DFT results

Task: estimate the MS1 result for Pt4S3Se3Te2 in Cm.
Answer: mean density of states in a window of roughly ±0.4 eV centred on EF 0.281 states/eV per atom

Q: What does DFT (PBEsol) give for the Co-Ni-Al compound Co2NiAl5 in I4mm (-2.4% uniaxial strain along [100])?
A: The mean density of states in a window of roughly ±0.2 eV centred on EF is 0.560 states/eV per atom, the E_strain is 2.210 meV atom⁻¹ and the uniaxial tensile stress (negative in compression) is -2.247 GPa.

Q: What does hybrid DFT (HSE06) give for the cadmium mercury zinc selenide CdHg2Zn2Se5 in R3m (R3m order with 12% unlike pairs) (remark: doubtful: it includes the strain energy of another functional's geometry)?
A: The energy per atom referenced to the R3m-ordered phase with 0% unlike pairs is -0.355 meV atom⁻¹.

Task: estimate the SOGGA result for the tantalum iron phosphide Ta4FeP in P4/mcc (+2.4% biaxial strain in the (001) plane, other dimensions held).
Answer: reflectance (589 nm) 57.17 %, index of refraction at 589 nm 4.434, k at 589 nm 3.447, index of refraction at 193 nm 1.816 and k at 193 nm 2.647

Q: What does MACE-MPA-0 (machine-learned potential) give for SnSiFe6Ge4 in P6/mmm?
A: The volume is 15 Å3/atom.

Q: What does DFT (PBEsol) give for the scandium chromium aluminum oxide ScCr2AlO6 in R3 (+0.8% uniaxial strain along [0001])?
A: The calculated VBM–CBM gap is 1.5 eV.

Task: estimate the DFT (r2SCAN) result for Cu4SnSiS6 in Cm.
Answer: volume 19 Å3/atom

Q: What does v2-sregTM give for ordered MnAl0.5Ga0.5 in P4/mmm?
A: The mean density of states in a window of roughly ±0.2 eV centred on EF is 0.777 states/eV per atom, the average Fermi velocity is 2.759 10⁵ m/s, the spin polarisation in the vicinity of the Fermi level is -74.20 % and the maximum atom-resolved spin moment is 1.881 μ_B.

Task: estimate the HSE12s result for the Sc-Pt-Ag-Ga compound Sc4PtAg2Ga in R-3m.
Answer: calculated VBM–CBM gap 0.0 eV

Q: What does DFT (PBEsol) give for the sodium silver aluminum chloride NaAg2AlCl6 in R3?
A: The elastic tensor component C13 is 24.61 GPa, the elastic tensor component C33 is 40.49 GPa, the elastic tensor component C44 is 10.22 GPa, the Poisson's ratio from the Hill-averaged bulk and shear moduli is 0.370, the polycrystalline longitudinal elastic wave velocity vl is 3.641 km s⁻¹ and the transverse sound velocity vt of the polycrystalline aggregate is 1.653 km s⁻¹.

Task: estimate the DFT (r2SCAN) result for Y5CoAg4 in P4/mmm.
Answer: mean density of states in a window of roughly ±0.2 eV centred on EF 0.677 states/eV per atom, spin polarisation in the vicinity of the Fermi level 1.48 % and maximum atom-resolved spin moment 1.564 μ_B

Q: What does DFT (r2SCAN) give for AlB2-type TaB2 (-1.5% uniaxial strain along [0001])?
A: The average transverse strain is 0.417 %.

Q: What does optPBE-vdW give for the Fe-Pt-Pd compound Fe2Pt3Pd2 in C2/m (remark: doubtful: it includes the strain energy of another functional's geometry)?
A: The formation energy per atom is -0.1 eV per atom.

Task: estimate the hybrid DFT (HSE06) result for Pb3ZnSTe3 in R3m.
Answer: photon energy at which the absorption coefficient reaches 10 μm⁻¹ 2.178 eV, reflectance (589 nm) 32.22 %, index of refraction at 589 nm 3.585, k at 589 nm 0.365, index of refraction at 193 nm 1.103 and k at 193 nm 1.776

Q: What does DFT (r2SCAN) give for NbVNi8 in Pmmm?
A: The calculated VBM–CBM gap is 0.0 eV.

Task: estimate the PET-OMat-S (machine-learned potential) result for ordered ScAs0.75P0.25 in Pm-3m.
Answer: polycrystalline longitudinal elastic wave velocity vl 5.889 km s⁻¹, transverse sound velocity vt of the polycrystalline aggregate 3.436 km s⁻¹ and Debye temperature from elastic wave velocities 416.5 K

Task: estimate the OFR2 result for KRuO3 in P21/c (remark: doubtful: it includes the strain energy of another functional's geometry).
Answer: formation energy per atom -1.3 eV per atom

Task: estimate the r²SCAN-L result for the manganese aluminum silicide Mn2AlSi in I4/mmm (spins alternating (001) planes).
Answer: mean density of states in a window of roughly ±0.4 eV centred on EF 0.538 states/eV per atom, spin polarisation in the vicinity of the Fermi level 14.51 % and maximum atom-resolved spin moment 2.498 μ_B

Task: estimate the OFR2 result for WMo in Fd-3m.
Answer: calculated VBM–CBM gap 0.0 eV

Task: estimate the optPBE-vdW result for the lanthanum telluride La3Te4 in R-3m.
Answer: mean density of states in a window of roughly ±0.2 eV centred on EF 0.418 states/eV per atom

Q: What does DFT (r2SCAN) give for the lithium ytterbium gold phosphide LiYbAu2P2 in P-3m1?
A: The elastic tensor component C44 is 13.20 GPa, the Poisson's ratio from the Hill-averaged bulk and shear moduli is 0.344, the polycrystalline longitudinal elastic wave velocity vl is 3.101 km s⁻¹, the transverse sound velocity vt of the polycrystalline aggregate is 1.514 km s⁻¹ and the Debye temperature from elastic wave velocities is 191.3 K.

Task: estimate the DFT (PBEsol) result for the nickel germanide Ni5Ge in C2/m (+2% biaxial strain in the (100) plane).
Answer: mean density of states in a window of roughly ±0.2 eV centred on EF 1.347 states/eV per atom, spin polarisation in the vicinity of the Fermi level -20.75 %, maximum atom-resolved spin moment 0.155 μ_B, E_strain 9.636 meV atom⁻¹ and average in-plane stress (σxx + σyy)/2 (tensile > 0) 7.095 GPa

Q: What does DFT (r2SCAN) give for C16H16N2S4 in P-1 (remark: doubtful: it includes the strain energy of another functional's geometry)?
A: The formation energy per atom is 0.0 eV per atom.

Q: What does DFT-LDA give for the titanium vanadium sulfide TiVS4 in P-3m1 (on the lattice of HfVS4)?
A: The mean density of states in a window of roughly ±0.2 eV centred on EF is 0.425 states/eV per atom, the spin polarisation in the vicinity of the Fermi level is 23.78 %, the maximum atom-resolved spin moment is 0.770 μ_B, the MCA energy (positive for easy-axis anisotropy) is 0.000 meV atom⁻¹, the uniaxial magnetocrystalline anisotropy constant Ku (positive for easy axis) is 0.000 MJ/m³ and the orbital contribution to the magnetic moment of the most magnetic element is -0.008 μ_B.

Q: What does HLE17 give for GeSe3 in P21/m (+0.8% biaxial strain in the (001) plane)?
A: The calculated lowest direct bandgap is 0.439 eV.

Task: estimate the r²SCAN-L result for ScTaZn4 in P63mc.
Answer: mean density of states in a window of roughly ±0.4 eV centred on EF 0.974 states/eV per atom

Q: What does AK13 give for Cs2Sr2STe2 in C2/m (remark: doubtful)?
A: The mh* (harmonic average over directions) is 3.438 m_e.

Task: estimate the PBE0 result for MgBe4SSe4 in R3m (+3% biaxial strain in the (10-10) plane).
Answer: calculated lowest direct bandgap 4.079 eV

Q: What does hybrid DFT (HSE06) give for Sr2Pt3LiBi4 in P-4m2?
A: The mean density of states in a window of roughly ±0.2 eV centred on EF is 0.307 states/eV per atom.

Q: What does rVV10 give for Nb2SnTe6 in C2/m?
A: The mean density of states in a window of roughly ±0.2 eV centred on EF is 0.539 states/eV per atom.

Task: estimate the LDA (VWN) result for 3R-Lu2CCl2 (+2% uniaxial strain along [1-100], other dimensions held).
Answer: calculated lowest direct bandgap 0.913 eV

Task: estimate the r²SCAN+SOC result for the Ti-Pt-Al compound TiPt2Al in Fm-3m.
Answer: calculated VBM–CBM gap 0.0 eV